vdW-DF-cx gives the (001) surface of AuCuIn (I4/mmm) (6.8 Å film) an electron work function of 4.23 eV.
r²SCAN predicts that a neutral Sc vacancy in ScPtPdZn (I-4m2) (32-atom cell) has an average outward movement of the atoms coordinating the defect site of -0.070 Å and a displacement d$_{max}$ of the most displaced host atom of 0.122 Å.
r²SCAN predicts that the (001) surface of Y4CoAg (C2/c) (11.6 Å film) has an electron work function of 2.89 eV.
HSE gives Nb$_{Ti}$ in BaTiS$_4$ (#15) (1/8 substitution) a computed largest eigenvalue gap in the neighborhood of the Fermi level of 1.270 eV, a computed E$_{LUMO}$ − E$_{HOMO}$ of 1.270 eV, a total spin magnetic moment of the cell of 1 μB and a max. atomic spin moment m$_s$ of 0.564 μB.
r²SCAN predicts that the (001) surface of HfNi2Te3 (C2/m) (7.1 Å film) has a mean nearest-neighbour (NN) spacing of 2.464 Å, a slab thickness between the outermost nuclei of 5.227 Å and a closest atom–atom distance of 2.431 Å.
HSE predicts that MoIr2Rh4Ga (P4/mmm) has a V/N of 13.8 Å3/atom.
HSE gives the (11-20) face of CaMg$_5$P$_4$ (#164) (4.2 Å thin film) a computed bandgap of 2.07 eV.
HSE gives a neutral Al vacancy (12-fold site) in CoAl3 (Cmcm) (24-atom cell) a spin polarisation of the electronic states near the Fermi level of -2.79 %, a total spin magnetic moment of the cell of 3.315 μB and a max. atomic spin moment m$_s$ of 0.829 μB.
r²SCAN predicts that Ag$_{Cd}$ in CdCrF$_6$ (#148) (1/4 substitution) has a cell parameter a of 5.086 Å, a c of 14.14 Å, a mean distance between the dopant and its 6 nearest neighbours of 2.295 Å and a ΔV/V (per-atom volumes) of -0.834 %.
optB88-vdW predicts that a neutral In vacancy in Ba2SrInO (P4/mmm) (40-atom cell) has a DOS within ~0.4 eV of E$_F$ of 0.595 states/eV per atom.
HISS predicts that RbKMoCl4Br2 (C2) has a net spin moment of 0.22 μB per atom.
r²SCAN gives the (001) face of NaCdAs (#62) (8.0 Å thin film) a computed minimum vertical band gap of 0.457 eV.
r²SCAN gives Y$_4$Au$_4$SiGe$_3$ (#8) (remark: doubtful: the average over energy may be far from the value at the Fermi level itself, and can even change the other way) a DOS within ~0.4 eV of E$_F$ of 0.400 states/eV per atom.
GGA-PBEsol predicts that Hg$_{In}$ (site 1 of 2) in Ti$_2$In$_5$ (#127) (1/20 substitution) has a DOS within ~0.4 eV of E$_F$ of 0.699 states/eV per atom.
PET-OMAD-S (machine-learned potential) gives TaW2Mo4 (Cm) an E$_{form}$ of -0.06 eV atom⁻¹.
r²SCAN predicts that Co$_{Ti}$ in L12 TiAl$_3$ (1/8 substitution) has a cell parameter a of 3.946 Å, a mean distance between the dopant and its 12 nearest neighbours of 2.803 Å and a ΔV/V (per-atom volumes) of -0.756 %.
GGA-PBEsol predicts that LuBiO4 (P2/c) has an E$_{form}$ of -2.06 eV atom⁻¹.
r²SCAN+D3(BJ) predicts that P$_{Se}$ (site 3 of 3) in ordered GaSe$_{0.75}$S$_{0.25}$ (#26) (1/12 substitution) has a cell parameter a of 3.726 Å, a b-axis lattice constant of 6.450 Å, a c of 15.67 Å, a mean distance between the dopant and its 3 nearest neighbours of 2.299 Å and a ΔV/V (per-atom volumes) of -1.391 %.
r²SCAN+D3(BJ)-ATM predicts that Sr$_{Ta}$ in rhombohedral Ba$_2$BiTaO$_6$ (1/4 substitution) has a total spin magnetic moment of the cell of 2.985 μB and a max. atomic spin moment m$_s$ of 0.295 μB.
GGA-PBEsol gives HfTa$_5$Ir$_{10}$ (#10) a DOS within ~0.4 eV of E$_F$ of 0.602 states/eV per atom and a Hf$_3$Ir$_5$–Ta$_3$Ir$_5$ mixing energy (Pbam endmembers as reference) of 16.77 meV atom⁻¹.
HSE06+D3(BJ) gives a sheet of W4MoS7Se3 (Cm) (1 layer) a computed minimum vertical band gap of 2.212 eV.
HISS gives Sc$_{Zr}$ (8-fold site) in Zr$_5$Pb$_3$ (#193) (1/20 substitution) a DOS within ~0.4 eV of E$_F$ of 0.450 states/eV per atom.
r²SCAN gives Cd substituting for Ag in Pt2AuAg3 (P-3m1) (1 in 18) a DOS within ~0.4 eV of E$_F$ of 0.369 states/eV per atom.
r²SCAN gives Mg$_{Ag}$ in AgGaPtO$_4$ (#74) (1/4 substitution) a computed largest eigenvalue gap in the neighborhood of the Fermi level of 0.941 eV and a computed E$_{LUMO}$ − E$_{HOMO}$ of 0.000 eV.